Ca5PN5 (Pbcm) was studied in DFT-r2SCAN, where its mean atomic volume equals 15 Å³ per atom.